Relaxed structures from a DFT study of Ta on Hf's site near the interface of monoclinic HfO2(001) on amorphous SiO2

They can include metastable forms and reference structures, such as a clean host or a free molecule. Learned potentials proposed many of the starting structures, and made any amorphous part.

A periodic cell (Hf99O356Si78Ta, net moment 1 μB), relaxed in HSE06:
534
Lattice="11.5873 11.5557 0 -11.3424 11.5557 0 0 0 26.6217" pbc="T T T"
O -0.962 1.831 0.112
O 0.524 4.082 0.057
O 2.878 8.643 0.096
O -3.521 8.835 0.107
O 7.908 8.793 0.093
O -8.005 11.33 0.099
O 3.453 11.327 0.093
O -0.841 13.385 0.114
O 0.653 15.637 0.057
O 2.989 20.202 0.092
O 1.159 6.769 0.194
O 1.299 18.292 0.215
O -5.14 15.713 0.32
O 6.281 15.711 0.312
O -1.821 5.301 0.525
O 0.587 9.338 0.511
O -8.556 13.86 0.533
O 2.909 13.858 0.515
O -1.7 16.859 0.512
O 0.701 20.866 0.53
O -3.884 11.811 0.628
O 7.578 11.804 0.633
Hf -5.774 11.408 0.691
Hf 5.687 11.392 0.691
O -6.013 7.026 0.754
O 5.248 7.023 0.932
Hf 3.665 18.342 0.946
Ta 3.318 6.747 1.036
Hf -1.465 9.017 0.976
Hf -1.372 20.566 0.983
Hf 0.791 2.233 1.23
Hf -3.705 4.488 1.249
Hf 0.912 13.79 1.227
Hf -3.547 16.029 1.268
Hf -2.213 12.337 1.412
Hf 9.246 12.344 1.41
Hf 4.851 14.749 1.393
Hf -6.578 14.766 1.416
Hf 0.135 5.582 1.574
Hf 6.75 7.932 1.643
Hf -9.061 10.099 1.555
Hf 2.417 10.105 1.556
Hf 0.251 17.143 1.589
Hf -4.642 7.99 1.676
O 3.677 4.9 1.819
O -10.146 11.872 1.784
O 1.327 11.875 1.784
O -3.013 14.224 1.833
O 8.437 14.243 1.813
O 3.742 16.463 1.763
O -5.603 9.731 1.895
O 5.856 9.722 1.888
O -0.819 7.357 2.005
O -0.72 18.909 2.005
O -1.33 10.685 2.401
O 10.128 10.691 2.402
O -5.86 13 2.377
O 5.598 13.01 2.369
O 0.928 3.789 2.545
O -3.712 6.167 2.462
O 1.031 15.335 2.546
O -3.604 17.719 2.454
O -8.18 8.356 2.568
O 3.276 8.352 2.579
O -0.634 1.753 2.743
O 1.764 6.297 2.746
O -2.842 8.664 2.719
O 8.597 8.669 2.711
O -0.513 13.3 2.744
O -7.603 10.96 2.785
O 3.868 10.964 2.78
O -5.016 15.56 2.841
O 6.432 15.577 2.827
O 1.795 17.826 2.826
O -1.112 5.122 3.227
O -7.779 14.405 3.25
O 3.666 14.409 3.226
O -1.032 16.667 3.219
O 1.255 9.744 3.272
O -3.191 12.102 3.291
O 8.276 12.12 3.29
O 1.376 21.297 3.278
O -5.575 7.577 3.488
O 5.932 7.597 3.535
Hf 2.645 4.605 3.7
Hf -1.961 6.969 3.708
Hf -6.626 9.345 3.747
Hf 4.855 9.346 3.745
Hf -11.127 11.556 3.658
Hf 0.343 11.559 3.658
Hf -4.188 13.834 3.703
Hf 7.273 13.848 3.69
Hf 2.747 16.175 3.696
Hf -1.862 18.534 3.702
Hf -7.365 12.599 4.04
Hf 4.099 12.61 4.033
Hf 1.78 7.944 4.136
Hf -2.794 10.294 4.104
Hf 8.664 10.294 4.091
Hf 1.889 19.487 4.132
Hf -0.597 3.353 4.161
Hf -5.144 5.689 4.178
Hf -0.483 14.912 4.158
Hf -5.024 17.245 4.18
O -9.402 12.345 4.414
O 2.065 12.345 4.414
O -2.602 3.048 4.505
O 4.331 5.387 4.499
O -4.806 10.022 4.465
O 6.656 10.055 4.457
O -2.48 14.587 4.519
O 4.448 16.943 4.483
O -0.225 7.555 4.561
O -0.122 19.115 4.562
O -0.915 10.554 5.048
O 10.546 10.553 5.046
O -5.475 12.864 5.047
O 5.989 12.878 5.039
O 1.313 3.632 5.106
O -3.241 5.933 5.114
O 1.431 15.195 5.102
O -3.125 17.486 5.116
O -7.821 8.249 5.159
O 3.651 8.251 5.162
O -0.308 1.467 5.338
O -7.082 10.717 5.35
O 4.383 10.723 5.348
O -0.183 13.023 5.339
O 2.065 6.075 5.391
O -2.499 8.381 5.371
O -4.731 15.327 5.396
O 6.734 15.337 5.387
O 2.193 17.632 5.414
O -2.392 19.943 5.368
O 1.371 8.976 5.917
O -3.18 11.296 5.928
O 8.285 11.295 5.927
O -7.741 13.591 5.913
O 3.723 13.605 5.901
O 1.487 20.521 5.922
O -0.961 4.385 5.957
O -5.503 6.594 6.049
O -0.841 15.942 5.956
O 5.96 6.579 6.066
Hf 1.598 1.736 6.287
Hf -2.977 4.057 6.346
Hf -0.604 8.621 6.341
Hf -5.179 10.959 6.298
Hf 6.288 10.966 6.296
Hf 1.722 13.296 6.285
Hf -0.49 20.176 6.338
Hf 3.932 6.357 6.377
Hf -2.857 15.611 6.35
Hf 4.055 17.913 6.375
Hf -8.357 9.652 6.746
Hf 3.116 9.659 6.746
Hf -1.434 11.975 6.714
Hf 10.028 11.972 6.71
Hf -6.021 14.306 6.725
Hf 5.444 14.31 6.718
Hf 0.779 5.065 6.787
Hf -3.759 7.348 6.791
Hf 0.898 16.622 6.788
Hf -3.642 18.904 6.79
O -9.327 11.441 7.041
O 2.143 11.447 7.043
O 4.364 4.529 7.144
O -4.743 9.122 7.106
O 6.713 9.122 7.098
O -2.368 13.791 7.138
O 9.095 13.791 7.13
O 4.493 16.091 7.143
O -0.143 6.856 7.233
O -0.026 18.412 7.235
O -0.582 10.277 7.643
O -0.462 21.832 7.644
O 1.654 3.354 7.715
O -5.131 12.602 7.665
O 6.333 12.608 7.66
O 1.775 14.911 7.712
O -2.889 5.655 7.768
O -7.461 7.957 7.766
O 4.004 7.959 7.768
O -2.77 17.211 7.77
O 0.109 1.289 7.949
O -6.676 10.516 7.932
O 4.789 10.52 7.932
O 0.23 12.844 7.95
O 2.451 5.918 8.031
O -2.104 8.191 8.031
O -4.317 15.178 7.998
O 7.149 15.181 7.993
O 2.574 17.471 8.038
O -1.987 19.748 8.03
O 2.012 9.301 8.505
O -2.511 11.635 8.52
O 8.953 11.638 8.519
O -7.056 13.988 8.547
O 4.404 13.987 8.537
O 2.135 20.856 8.508
O -0.305 4.707 8.616
O -0.186 16.262 8.617
O -4.794 7.033 8.678
O 6.673 7.037 8.684
Hf -5.794 8.805 8.94
Hf 5.671 8.806 8.94
Hf -10.374 11.111 8.874
Hf 1.092 11.112 8.874
Hf -3.429 13.425 8.905
Hf 8.037 13.427 8.901
Hf 3.325 4.206 8.973
Hf 3.448 15.763 8.972
Hf -1.229 6.511 9.066
Hf -1.11 18.067 9.066
Hf -6.637 12.15 9.289
Hf 4.827 12.154 9.285
Hf 0.162 2.893 9.374
Hf -4.362 5.205 9.436
Hf -2.085 9.83 9.359
Hf 9.38 9.831 9.357
Hf 0.282 14.449 9.374
Hf -4.24 16.761 9.437
Hf 2.493 7.555 9.453
Hf 2.615 19.108 9.454
O -4.071 9.535 9.73
O 7.393 9.541 9.726
O -8.634 11.813 9.665
O 2.831 11.813 9.666
O -1.824 2.439 9.868
O 0.531 7.103 9.92
O -1.703 13.99 9.873
O 5.22 16.448 9.861
O -6.246 16.451 9.861
O 0.652 18.656 9.921
O -0.207 10.133 10.201
O -0.084 21.688 10.201
O 2.023 3.179 10.308
O -4.753 12.397 10.258
O 6.711 12.4 10.253
O 2.143 14.736 10.304
O -2.499 5.376 10.394
O -7.037 7.736 10.39
O 4.428 7.737 10.39
O -2.378 16.93 10.395
O 0.467 0.991 10.548
O -6.324 10.227 10.513
O 5.141 10.229 10.512
O 0.59 12.547 10.547
O -4.004 14.845 10.534
O 7.463 14.847 10.53
O 2.833 5.601 10.632
O 2.958 17.156 10.634
O -1.769 7.912 10.729
O -1.648 19.468 10.728
O 2.113 8.832 11.105
O -2.493 10.949 11.138
O 8.972 10.95 11.136
O -7.023 13.172 11.072
O 4.442 13.178 11.066
O 2.235 20.386 11.107
O -0.21 3.87 11.253
O -0.09 15.424 11.252
O -4.748 6.118 11.514
Hf -9.021 12.765 11.527
Hf 2.445 12.766 11.525
O -4.626 17.673 11.518
Hf -2.245 3.625 11.585
Hf 4.711 5.924 11.625
Hf -4.401 10.457 11.604
Hf 7.064 10.459 11.601
Hf -2.125 15.179 11.587
Hf 4.834 17.478 11.625
Hf 0.116 8.248 11.709
Hf 0.238 19.803 11.708
Hf -0.708 11.532 11.831
Hf 10.757 11.531 11.831
Hf -5.212 13.754 11.797
Hf 6.253 13.756 11.793
Hf -7.611 9.464 11.898
Hf 3.854 9.466 11.897
Hf 1.555 4.591 12.031
Hf 1.676 16.147 12.029
O -8.445 11.136 12.343
O 3.021 11.14 12.343
Hf -3.055 7.029 12.387
O -3.94 8.757 12.375
O 7.522 8.758 12.373
Hf -2.932 18.587 12.388
O -6.333 15.411 12.489
O 5.134 15.414 12.487
O 1.461 6.87 12.571
O 1.584 18.423 12.57
O -0.447 9.835 12.707
O -0.326 21.389 12.707
O 2.543 2.89 12.849
O -1.708 13.203 12.799
O 9.758 13.204 12.795
O 2.665 14.447 12.844
O -4.139 12.226 12.881
O 7.327 12.228 12.876
O -7.461 7.704 12.997
O 4.005 7.708 12.996
O -3.728 14.624 13.043
O 7.738 14.626 13.038
O -2.116 4.943 13.085
O -6.01 10.508 13.086
O 5.455 10.51 13.085
O -1.997 16.5 13.084
O -0.984 7.069 13.178
O -10.653 12.204 13.153
O 0.812 12.207 13.153
O -0.859 18.623 13.174
O 3.286 5.39 13.267
O 3.409 16.942 13.268
Si -7.345 14.664 13.544
Si 4.12 14.667 13.539
Si 2.716 6.881 13.586
O -6.564 13.157 13.605
O 4.902 13.16 13.596
Si -3.095 13.258 13.647
Si 8.371 13.26 13.643
O 0.592 16.33 13.649
Si 2.838 18.433 13.586
O 0.471 4.778 13.652
Si -0.88 5.579 13.937
Si -0.758 17.134 13.932
Si -6.312 11.608 14.236
Si 5.153 11.613 14.232
O 1.602 9.822 14.267
O 1.721 21.372 14.267
O -3.407 6.922 14.363
O -3.272 18.487 14.368
Si -10.644 11.274 14.465
Si 0.82 11.278 14.465
O 2.303 7.405 15.062
O -0.685 11.012 15.058
O 10.781 11.012 15.059
O -7.545 11.053 15.075
O 3.919 11.065 15.074
O -7.44 15.085 15.055
O 4.019 15.076 15.053
O 2.422 18.955 15.062
O -3.149 13.235 15.27
O 8.319 13.238 15.265
O -5.209 11.803 15.387
O 6.256 11.811 15.381
O -1.058 5.377 15.536
Si 1.616 8.798 15.535
O -0.937 16.928 15.53
Si 1.732 20.347 15.534
O -2.496 9.089 15.555
O 8.96 9.104 15.57
O -9.837 11.952 15.717
O 1.625 11.957 15.718
Si -3.25 7.653 15.771
Si -3.116 19.211 15.78
O 0.073 8.645 15.961
Si -1.114 9.763 16.008
O 0.188 20.195 15.957
Si -0.991 21.322 16.014
Si -4.456 12.939 16.235
Si 7.01 12.946 16.23
Si -8.571 11.117 16.302
Si 2.894 11.127 16.301
O 6.772 7.846 16.435
O -4.703 7.874 16.419
O -5.349 14.29 16.442
O 6.122 14.3 16.434
Si -6.741 15.134 16.495
Si 4.728 15.142 16.487
O -9.012 9.588 16.676
O 2.459 9.597 16.676
O 4.776 5.149 16.806
O 4.891 16.717 16.782
O -2.462 6.865 16.978
O -2.308 18.436 16.982
Si -1.226 5.835 17.074
Si -1.086 17.39 17.067
O -1.244 10.313 17.504
O 10.241 10.317 17.51
O -7.825 14.512 17.504
O 3.653 14.523 17.508
O 0.122 6.569 17.58
O 4.562 7.71 17.641
O -7.944 11.868 17.571
O 3.522 11.879 17.57
O 0.279 18.101 17.564
O -6.894 7.707 17.666
O -4.138 12.33 17.696
O 7.325 12.335 17.69
Si -5.386 8.319 17.794
Si 6.068 8.319 17.789
Si 4.179 6.156 17.93
O -5.158 9.904 17.898
O 6.307 9.905 17.867
Si 4.32 17.704 17.937
O 2.597 6.003 18.092
O 2.743 17.546 18.139
O -1.454 4.665 18.216
O -1.326 16.22 18.204
Si -8.279 13.24 18.369
Si 3.194 13.252 18.371
O 1.49 1.703 18.696
Si -4.434 11.09 18.725
Si 7.026 11.085 18.707
O 1.621 13.28 18.693
Si 1.187 6.369 18.767
Si 1.317 17.916 18.778
Si -1.403 10.587 19.07
Si 10.058 10.584 19.076
O -4.809 7.688 19.186
O 6.612 7.712 19.204
O 4.918 5.694 19.287
O 5.098 17.214 19.262
O -2.997 10.697 19.379
O 8.46 10.688 19.364
O -0.599 11.932 19.433
O 10.851 11.931 19.452
O 1.327 7.714 19.631
O 1.437 19.269 19.631
Si -0.757 4.375 19.683
O 0.651 5.176 19.715
O -7.38 13.285 19.691
O 4.095 13.291 19.692
Si -0.645 15.929 19.677
O 0.76 16.734 19.726
Si 0.505 13.028 19.842
Si 0.378 1.464 19.852
O -0.714 9.39 19.921
O -5.506 11.414 19.885
O 5.948 11.397 19.864
O -0.603 20.942 19.931
O -0.448 2.832 19.997
O -0.333 14.387 19.993
Si -5.324 6.43 20.057
Si 6.097 6.454 20.074
O -4.086 5.449 20.324
O -4.008 17.021 20.317
O 1.822 10.125 20.45
Si 0.729 8.92 20.493
O -9.653 10.12 20.458
Si 0.842 20.47 20.502
Si 4.942 12.349 20.682
Si -6.535 12.353 20.692
O -1.672 4.864 20.927
O -1.584 16.414 20.902
O -10.164 12.551 21.201
O 1.306 12.558 21.19
O -6 6.826 21.485
O 5.437 6.841 21.513
O 3.801 11.55 21.548
O -5.545 13.299 21.531
O 5.956 13.277 21.513
Si -3.044 16.582 21.534
Si -3.138 5.012 21.554
Si -9.274 11.233 21.586
Si 2.198 11.242 21.576
O -7.671 11.544 21.552
O 0.552 8.484 22.047
O -6.172 15.774 22.024
O 5.354 15.755 21.995
O 7.875 15.148 22.15
O -3.633 15.176 22.141
O 0.67 20.03 22.055
Si -5.13 14.585 22.386
Si 6.374 14.557 22.377
Si 5.021 5.726 22.608
Si 5.158 17.26 22.569
O -3.17 6.191 22.688
O -3.049 17.769 22.66
O -9.755 10.604 23.022
O 1.711 10.619 23.012
O 3.666 17.379 23.108
O 3.556 5.895 23.21
Si 0.745 9.344 23.4
Si 0.864 20.885 23.412
O -5.462 5.845 23.857
O -0.691 9.815 23.945
O 6.189 14.025 23.904
O -5.291 14.058 23.917
O -5.316 17.387 23.865
O -0.573 21.366 23.947
Si -4.068 6.612 23.988
Si -3.933 18.18 23.968
O 7.103 8.182 24.227
O -4.343 8.173 24.253
O 10.262 12.249 24.346
O -1.206 12.254 24.338
O -0.214 2.975 24.42
O 1.721 4.683 24.395
O -0.115 14.539 24.426
O 1.84 16.205 24.363
O -3.185 10.413 24.496
O 8.278 10.409 24.501
Si 3.22 5.19 24.635
O 1.343 8.431 24.59
O -7.808 13.016 24.608
O 3.659 12.988 24.592
Si 3.344 16.72 24.561
O 1.447 19.968 24.605
O -0.753 5.491 24.757
Si -1.658 10.764 24.801
Si 9.805 10.759 24.807
O -0.61 17.063 24.757
Si -6.529 14.007 24.93
Si 4.939 13.983 24.905
O 4.276 15.443 24.931
O -7.188 15.471 24.99
Si 0.332 4.351 25.07
Si 0.46 15.908 25.07
Si -0.362 1.605 25.218
Si -0.246 13.165 25.215
O -3.312 6.031 25.302
Si -4.188 9.415 25.297
Si 7.266 9.409 25.289
O -3.172 17.611 25.278
O -5.516 10.198 25.725
O 5.942 10.2 25.715
O -10.203 12.634 25.689
O 1.258 12.636 25.677
O 3.563 17.764 25.712
Si -1.774 6.213 25.775
O 3.422 6.2 25.833
Si -1.641 17.779 25.768
O -1.314 7.718 26.008
Si -8.567 12.662 25.999
Si 2.894 12.655 25.983
O -1.184 19.283 26.011
Si 1.376 8.256 26.188
Si 1.485 19.776 26.203
O -1.496 10.757 26.418
O 9.961 10.751 26.424
O -6.12 13.393 26.389
O 5.337 13.383 26.376
